First-principles data

Q: What does r²SCAN+rVV10 give for Be2 P2 Sr1 [No. 139]?
A: The crystallographic density D_x is 3.33 g/cm^3, the energy relative to competing phases is -126 meV per atom and the E_coh is 4.21 eV per atom.

Task: estimate the r²SCAN+rVV10 result for Ca2 Cd1 Hg1 Mo4 O16 [No. 81].
Answer: crystallographic density D_x 5.66 g/cm^3, energy relative to competing phases 7 meV per atom and E_coh 5.44 eV per atom